Q: What does binary-encounter-Bethe (BEB) theory on G0W0 levels//ωB97X-D3(BJ) give for gaseous CH2ClBr (name: bromochloromethane) (remark: not checked against measurements)?
A: The electron energy at the ionization cross section maximum is 66 eV.

Task: estimate the HSE06-D3(BJ)//r2SCAN+rVV10 result for the reaction AlCl3(g) → AlCl2* + Cl* (dissociative adsorption; AlCl2 goes to the N atom and Cl to the Al atom) at two bonded surface atoms (bare Al and bare N) on clean AlN(11-20) (1.07 nm² cell) (remark: r2SCAN+rVV10 missed its lab check on barriers).
Answer: intrinsic activation energy (adsorbed state to transition state) 2.98 eV, saddle-point energy relative to the reactant asymptote -1.12 eV and backward barrier from an intermediate 2.92 eV

Q: What does r2SCAN give for an O atom (bonded to 2 In and 1 Zn at 1.89 to 2.12 Å) in amorphous In-Zn oxide (In:Zn = 5:1) (defect-free, quenched sample 4) (remark: such values missed their lab check; a learned potential made the glass)?
A: The ¹⁷O C_Q is 6.38 MHz and the quadrupolar asymmetry parameter ηQ is 0.57.

Q: What does ωB97M-V/SMD//B3LYP-D4 give for the first intermediate in the aqueous cleavage of the Si-N bond of Si(SiH3)2(NH2)-NHSiH3 (a cluster model of silicon-rich nitride) by F⁻ (3 further explicit waters, etchant at 1 mol/L, associative path; at this point: adduct)?
A: The Wiberg index of the scissile Si–N bond to the leaving group is 0.73, the IAO charge on the central Si atom is 1.11 e, the IAO partial charge of the leaving nitrogen atom is -1.14 e and the Wiberg index of the Si–F bond just formed is 0.34.

Q: What does r2SCAN+rVV10 give for the etch step *GaCl + HCl(g) → *GaCl-Cl + H (on 1 As), where Cl is shared with In (HCl splitting its H-Cl bond; once the site has reacted with 1 HCl) on bare (110) surface of In0.5Ga0.5As (periodic slab with a lateral area of 1.46 nm²) (remark: the alloy is an ordered stand-in)?
A: The newly formed Ga–Cl bond distance in the product state is 2.51 Å.

Task: estimate the PBEsol result for wz-AlN:Zn,Sn with 25% Zn and 25% Sn as percentages of all cation sites (0 GPa, one Al24Zn12Sn12N48 quasirandom supercell, spatially uniform +P to −P switching through P6_3/mmc) (remark: the same calculation in r2SCAN+rVV10 missed its lab check; real films switch at far lower fields).
Answer: intrinsic coercive field for forward switching, from the steepest slope of the energy path 27.0 MV/cm and homogeneous-switching coercive field from the path's steepest slope, backward 27.2 MV/cm

Task: estimate the r2SCAN+rVV10 result for SiMe3(NMe2) adsorbed on GaN(10-10), with one F on each top Ga and one H on each top N (coverage 1.01 per nm², intact).
Answer: surface deformation energy 0.02 eV, deformation energy of the adsorbate 0.02 eV, interaction energy between the distorted adsorbate and distorted surface -0.76 eV and nonlocal dispersion contribution to the adsorption energy -0.41 eV

Q: What does r2SCAN ΔSCF give for the Ca_Hf-Zr_Hf complex in monoclinic HfO2 (space group P2_1/c, #14) (charge -2, atom: Zr with 7 O at 1.96 to 2.30 Å, part of the defect) (remark: such values missed their lab check, which had only other elements)?
A: The Zr 3d core-level binding energy shift relative to substitutional Zr on the Hf site in charge state 0 is -0.59 eV, the initial-state Zr 3d binding-energy shift with respect to the Zr_Hf defect with charge 0 is -0.61 eV and the final-state contribution to the Zr 3d core-level shift relative to Zr on the Hf site in charge state 0 is 0.02 eV.

Q: What does r2SCAN give for the Zn_Al-V_Al complex in zinc-blende AlAs (space group F-43m, #216) (in the lowest-energy configuration along its migration path) (remark: the pair may not be bound; a rival form or path lies close; not checked against measurements)?
A: The lowest eigenvalue of the elastic dipole tensor in charge state -4, with the Fermi level at the VBM (positive for lattice expansion) is -3.0 eV, the elastic dipole tensor, middle principal component, q = -4, EF at VBM, positive if the defect expands the lattice is -2.8 eV and the P1 in the -4 charge state for EF = Ev (elastic dipole principal values ordered P1 ≥ P2 ≥ P3, positive for dilatation of the crystal) is -2.5 eV.

Q: What does HSE06 give for the Al_Si-Te_Si complex in diamond cubic Si (space group Fd-3m, #227) (charge 0, spin 1/2, about C3v symmetry, nucleus: Si with 4 Si at 2.36 Å, 4.26 Å from the atom with the most spin, mean of 3 alike) (remark: the cell is far too small for this state)?
A: The atomic spin population (Voronoi partitioning) is 0.003 electrons and the atomic s spin population ρs (PAW sphere) is 0.001 electrons.

Task: estimate the PBEsol on HSE06 geometries result for the N_P-O_P complex in zinc-blende InP (charge 0, spin 1/2, about Cs symmetry, nucleus: In with 1 N at 2.23 Å and 3 P at 2.58 to 2.59 Å, 3.72 Å from the atom with the most spin).
Answer: atomic spin population (Voronoi partitioning) 0.017 electrons

Task: estimate the PBEsol ΔSCF on r2SCAN+rVV10 geometries result for a surface Ge atom (bonded to 4 Ge, and to Zr of the adsorbate; 1.7 Å below the adsorbate-free surface's top heavy atom) beside the adsorbed product of the step ZrCl4 → ZrCl3* + Cl* on p(2×2) asymmetric-dimer reconstruction of clean Ge(100) (surface concentration Γ = 0.78 nm⁻²) (remark: its lab check passed, but had no case like this; a 3p hole stands in for the 3d one; the product may have lower forms).
Answer: Ge 3d5/2 core-level binding energy (CLBE, from the surface's pre-adsorption vacuum level, aligned to one measured peak) 33.59 eV and Ge 3d5/2 chemical shift referenced to the substrate's own Ge 3d5/2 line -0.23 eV

Task: estimate the HSE06 result for the F_O-Ga_Zr complex in m-ZrO2 (ground-state configuration in each charge state) (remark: not checked against measurements).
Answer: E_f(strained) − E_f(unstrained) for q = -2 at EF = E_VBM, hydrostatic ΔV/V0 = -1.5% 249 meV, E_f(strained) − E_f(unstrained) for q = -2 at EF = E_VBM, hydrostatic ΔV/V0 = +1.5% -227 meV, strain-induced shift in formation energy under +2% in-plane biaxial strain on (001), q = -2, EF = E_VBM -470 meV, formation energy change ΔE_form at the VBM for defect charge -2 (uniaxial stress ∥ [100], -1% strain) 142 meV and formation energy change ΔE_form at the VBM for defect charge -2 (uniaxial stress ∥ [100], +1% strain) -149 meV

Task: estimate the r2SCAN result for an O atom (bonded to 4 In; 2.66 Å from the defect) at an O vacancy with one H 2.5 Å away (charge -1; as H on metal; the missing O was bonded to 1 In and 3 Zn; the metals nearest to the vacant site are In at 1.6 Å, Zn at 1.8 Å, Zn at 1.8 Å, Zn at 2.1 Å and In at 3.4 Å) in amorphous In-Zn oxide (In:Zn = 1:2) (remark: such values missed their lab check; a learned potential made the glass; it may ionize in a larger cell; metals trap two of the electrons, and in HSE06 such forms are almost never as stable as charge +1).
Answer: ¹⁷O C_Q -1.89 MHz and quadrupolar asymmetry parameter ηQ 0.37

Q: What does rev-vdW-DF2 give for Ni(PF3) on the Ni-terminated (100) surface of δ-Ni2Si (axes b < a < c) bearing 8.6 SiCl species per nm² (simulation cell of 1.05 nm² in the surface plane) (remark: this method missed its lab check on clean surfaces; the layer rearranges into a higher form than its reference, and a lower one may exist; the layer has a lower arrangement that the search missed)?
A: The formation energy referenced to solid Ni and gas-phase HF, PH3 and H2 is -1.59 eV and the adsorption energy difference from the bare surface (positive if weaker) is 1.39 eV.

Q: What does rev-vdW-DF2//r2SCAN+rVV10 give for the etch step *In + *OH + HF(g) → *In-F + H2O(g) (HF turning OH into H2O) on hydroxylated bixbyite In2O3(111), with 3.4 bridging OH per nm² (1.78 nm² cell) (remark: not checked against measurements; includes a rearrangement after desorption)?
A: The desorption energy E_des of the volatile product is 0.77 eV.